Simulation summary

[r2SCAN+rVV10] Sc2GeSi [Amm2]: volume per atom = 18.4 Å³/atom
[r2SCANh] AuGaS2 [Ibam]: total (electronic + ionic) dielectric constant = 7.4
[r2SCAN] TaMgC2 [R-3m]: total magnetic moment per atom = 0.00 μB per atom
[Boltzmann equation in r2SCAN+U] Cr4AlLiO8 [F-43m], temperature: 300: mean relative phonon linewidth at 300 K (BTE, r2SCAN+U) = 0.36 %, coherence fraction κC/κL at 300 K (r2SCAN+U, BTE) = 0.58 %
[HSE06+D3] Al3MgNOF12 [Cm]: total magnetic moment per atom = 0.00 μB per atom
[r2SCAN] MnSi3P5 [P1]: formation energy per atom = -0.21 eV atom⁻¹
[r2SCAN] TiGe3O8 [Pmmm], temperature: 300: lattice thermal conductivity along [001] at 300 K obtained by solving the BTE with r2SCAN force constants = 38.54 W m⁻¹ K⁻¹
[r2SCAN] tetragonal CaCl2: total magnetic moment per atom = 0.00 μB per atom
[r2SCAN] Al7ZnIr8 [Pm-3m]: B0 = 252 GPa
[r2SCAN] ScAl7N8 [Pm]: volume per atom = 10.9 Å³/atom
[r2SCAN] NiMoB2 [Pnma], (001) slab, spin-paired calculation: surface energy = 2.53 J m-2
[HSE06] Ta3YS6 [P6_322]: volume per atom = 19.8 Å³/atom
[r2SCAN+rVV10] W2SiSe4S2 [P-3m1]: density ρ = 7.22 g/cm3, formation energy with respect to competing phases = 50 meV atom⁻¹, E_coh per atom = 4.91 eV atom⁻¹
[a thermal average over PBEsol's bands (fitted to HSE06's)] zinc-blende BP, carriers: both: n-type conductivity effective mass from HSE06 bands = 0.318 mₑ
[r2SCAN] Nb3IrGa2O12 [P2_1/c] (remark: without LO-TO splitting): ω_max(Γ) = 830 cm^-1
[r2SCAN+DMFT at 600 K with a fixed double counting] MnFeSi2 [P21], double counting: fixed, bands: r2scan, kelvin: 600, wavelength: 5000: paramagnetic gap from the DMFT optics calculation = 0.0 eV, R(5000 nm) from DMFT = 74 %, optical absorption coefficient α at λ = 5000 nm (DMFT) = 16.3 per μm, DMFT optical spectral weight below 0.5 eV relative to band theory = 92 %, DMFT solar absorptance of a flat surface = 54 %, visible light transmittance of a 10 nm metal film (DMFT) = 30 %
[r2SCAN+rVV10] Cs2In2O3 [Pnc2]: total magnetic moment per atom = 0.00 μB per atom
[Meep, on r2SCAN+rVV10 with the gap of HSE06] NaLi3Ag2Sb2 [P-4m2]: 365 nm extinction ratio as a wire-grid polarizer = 49.3 dB, wire grid polarizer transmission (365 nm) = 58 %
[r2SCAN] Sn3In3Sb2 [P-4m2], (110) slab: E_vac − E_VBM = 4.37 eV
[r2SCAN] Sn2TiO4 [P4_2/mbc], (110) slab: surface energy = 0.27 J m-2
[r2SCAN] Al2Mg3Si3O12 [Ia-3d]: ion-clamped dielectric constant = 2.91, frequency of the lowest-lying optical mode = 120 cm^-1, highest Γ-point phonon frequency including LO–TO splitting = 1068 cm^-1, dielectric factor 1/ε∞ − 1/ε0 in the Fröhlich coupling = 0.267
[r2SCAN] Cu2Ti3O [P4_132]: density ρ = 6.32 g/cm3, formation energy with respect to competing phases = 38 meV atom⁻¹, E_coh per atom = 5.14 eV atom⁻¹, DOS at EF = 0.67 per eV per atom
[r2SCAN] V3Zn3Na4O12Cl [P6_3]: total magnetic moment per atom = 0.00 μB per atom
[r2SCAN+rVV10] NO2F [C2/c]: density ρ = 2.13 g/cm3, formation energy with respect to competing phases = -135 meV atom⁻¹, E_coh per atom = 3.35 eV atom⁻¹ [experiment: NO2F (solid): density = 1.92 g/cm³]
[r2SCAN] CoFe6V [I4/mmm]: density ρ = 7.85 g/cm3, formation energy with respect to competing phases = 17 meV atom⁻¹, E_coh per atom = 4.78 eV atom⁻¹, DOS at EF = 0.41 per eV per atom
[Boltzmann equation in PET-MAD, on a structure that the potential relaxed and DFT didn't] VCsN2 [Fd-3m], temperature: 300: mean lattice thermal conductivity κL at 300 K (BTE, machine learning potential) = 5.51 W m⁻¹ K⁻¹, MLIP-BTE lattice thermal conductivity κL in the best-conducting direction at 300 K = 5.51 W m⁻¹ K⁻¹, lowest directional lattice thermal conductivity at 300 K from the Boltzmann transport equation with a machine-learning interatomic potential = 5.51 W m⁻¹ K⁻¹, lattice thermal conductivity anisotropy ratio κ_max/κ_min at 300 K (BTE, machine-learned potential) = 1.00, orientation-averaged phonon thermal conductivity at 300 K excluding phonon-isotope scattering (BTE with MLIP force constants) = 5.52 W m⁻¹ K⁻¹, MLIP-predicted mean relative line width of the phonon modes at 300 K from the Peierls-Boltzmann equation = 3.97 %
[r2SCAN] AlGaY [P6_3/mmc], (11-20) slab: surface energy = 1.36 J m-2
[MPB, on r2SCAN+rVV10 with the gap of HSE06] HfPtS4 [R-3m]: minimum waveguide pitch (two guides, λ = 1310 nm) = 921 nm
[Meep, on r2SCAN with the gap of HSE06] Tl2Ti2O7 [P21/m]: 248 nm extinction ratio as a wire-grid polarizer = 46.6 dB, wire grid polarizer transmission (248 nm) = 39 %
[r2SCAN] Ga7BN8 [Cm], (001) slab: surface energy = 1.56 J m-2
[r2SCAN] BeAcSi [P6_3/mmc]: total magnetic moment per atom = 0.20 μB per atom
[r2SCAN] TiN [P63/mmc]: total magnetic moment per atom = 0.00 μB per atom